First-principles data

- wurtzite GaN (space group P63mc), B on Ga's site next to Cd on Ga's site, charge 0, spin 1/2, about C1 symmetry, nucleus: Ga with 4 N at 1.93 to 2.00 Å, 4.39 Å from the atom with the most spin: DD-PBE0 on HSE06 geometries ⁶⁹Ga quadrupolar coupling constant C_Q 10.9 MHz, spin density integrated over the atom's Voronoi cell 0.010 electrons
- β-Ga2O3, Ca_Ga-Li_i complex, charge +1, spin 1/2, on the Ga site with 6 O at a mean 2.00 Å, about C1 symmetry, nucleus: Ga with 4 O at 1.80 to 1.91 Å, 1.91 Å from the atom with the most spin: r2SCAN on HSE06 geometries ⁶⁹Ga quadrupolar coupling constant C_Q 32.0 MHz, spin density integrated over the atom's Voronoi cell -0.006 electrons